Computed values

Calcium incorporated on the silicon sublattice (CaSi) in β-silicon nitride (charge state -2, free-carrier scattering neglected, defect concentration 1 × 10²⁰ cm⁻³, directionally averaged) was studied in PBEsol (partly with r²SCAN force constants) + T-matrix and Boltzmann transport (remark: the same calculation in r2SCAN missed its lab check on dopants that give free carriers; the defect's scattering is probably a little low; this method makes the pure crystal's conductivity far too high), where its added thermal resistivity at 300 K equals 15 m K/kW.